Simulation summary

| crystal | symmetry | functional | result |
|---|---|---|---|
| Ag4Al3 | C2/m | DFT-r2SCAN | mean Ag Bader volume 19.5 Å3; mean Al Bader volume 12.3 Å3 |
| Ba4As2Se | Fd-3m | r2SCAN+rVV10 | mean Ba Bader volume 35.4 Å3; mean As Bader volume 53.0 Å3; mean Se Bader volume 63.3 Å3 |
| V5Se8 | C2/m | DFT-r2SCAN | mean V Bader volume 10.4 Å3; mean Se Bader volume 26.4 Å3 |
| VMn2As4 | C2/m | DFT-r2SCAN | mean V Bader volume 10.5 Å3; mean Mn Bader volume 11.1 Å3; mean As Bader volume 23.0 Å3 |
| Sc3S4 | C2/m | DFT-r2SCAN | mean Sc Bader volume 10.4 Å3; mean S Bader volume 28.2 Å3 |
| La2PtCu3Ge4 | P-4m2 | DFT-r2SCAN | mean La Bader volume 21.3 Å3; mean Pt Bader volume 22.6 Å3; mean Cu Bader volume 14.8 Å3; mean Ge Bader volume 18.8 Å3 |
| HfGe2O6 | C2/c | DFT-r2SCAN | mean Hf Bader volume 10.3 Å3; mean Ge Bader volume 7.6 Å3; mean O Bader volume 16.3 Å3 |
| Si3C | P-4m2 | DFT-r2SCAN | mean Si Bader volume 13.5 Å3; mean C Bader volume 18.3 Å3 |